## amorphous In-Ga oxide (In:Ga = 1:1), Ga atom (neighbours O at 1.82, 1.85 and 1.91 Å; H at 1.60 Å; nearest metal In at 2.94 Å; 1.6 Å from the defect) at an O vacancy holding one H (charge 0; as H on metal; the missing O was bonded to 1 In and 2 Ga; nearest metals Ga at 2.0 Å, Ga at 2.3 Å, In at 2.4 Å, In at 2.7 Å and In at 3.5 Å)
HSE06 on r2SCAN geometries results
remark: not checked against measurements; a learned potential made the glass; this method's Ga and In couplings were 30 to 70% too small in two measured radicals; the isotropic part lacks core polarization; this form is never the stable one in HSE06
Fermi contact term of the ⁶⁹Ga nucleus: 133 MHz
⁶⁹Ga hyperfine tensor principal component with the smallest absolute value: 125 MHz
principal value of A(⁶⁹Ga) with the second-largest magnitude: 126 MHz
largest-magnitude principal component of the gallium-69 hyperfine interaction: 148 MHz

## low-density amorphous InGaZnO4 (5.24 g/cm³), metal with the most spin at an O vacancy holding one H (charge 0; with one electron trapped on metals)
LAK on r2SCAN geometries results
remark: not checked against measurements; a learned potential made the glass; the isotropic part lacks core polarization; such forms are almost never the stable ones; some sites may ionize in a larger cell; some sites aren't minima in HSE06; some sites have a separate and much higher structure than the next lower charge's
mean isotropic hyperfine constant a_iso for ⁶⁹Ga over 12 sites where that is Ga: 1876 MHz
minimum Fermi contact coupling A_iso of ⁶⁹Ga over the 12 sites where that is Ga: 851 MHz
A_iso(⁶⁹Ga), maximum over 12 sites where that is Ga: 4316 MHz
1σ scatter of the ⁶⁹Ga Fermi contact term A_iso across 12 sites where that is Ga: 1080 MHz